DFT results

TaNbAsP (Imm2), (010) plane strained biaxially by -2.4%
functional: LAK
DOS near EF (about ±0.2 eV): 0.125 states/eV per atom
elastic strain energy: 18.11 meV per atom
average of the two in-plane principal stresses (tension taken as positive): -7.316 GPa

scandium vanadium bromide ScVBr₆ (P-31m), uniaxially strained by -2% along [1-100]
functional: optB88-vdW
DOS near EF (about ±0.2 eV): 0.735 states/eV per atom
near-EF spin polarization: 100 %
maximum spin magnetic moment on a single atom: 1.903 Bohr magnetons

YMoSe3 (P3m1), +2.4% biaxial strain in the (0001) plane
functional: DFT (PBE)
DOS near EF (about ±0.2 eV): 0.522 states/eV per atom
near-EF spin polarization: -31.55 %
maximum spin magnetic moment on a single atom: 1.262 Bohr magnetons

B32 lithium aluminide, uniaxially strained by +2% along [001]
functional: PBE+D3(BJ)
DOS near EF (about ±0.2 eV): 0.155 states/eV per atom
average vF: 5.901 10⁵ m/s
elastic strain energy: 0.774 meV per atom
axial stress under uniaxial loading (tensile positive): 0.927 GPa

W2MoC3 (P-6m2)
functional: PW91
DOS near EF (about ±0.2 eV): 0.177 states/eV per atom

lanthanum titanium scandium oxide La₂TiScO₆ (P4/mmm)
functional: DFT (PBEsol)
DOS near EF (about ±0.2 eV): 0.334 states/eV per atom

Ta-Cu compound TaCu (P6₃/mmc)
functional: DFT (PBE)
remark: doubtful
DOS near EF (about ±0.2 eV): 0.443 states/eV per atom
average vF: 3.426 10⁵ m/s

VWCO (P3m1)
functional: r2SCAN meta-GGA
DOS near EF (about ±0.2 eV): 0.803 states/eV per atom
average vF: 2.067 10⁵ m/s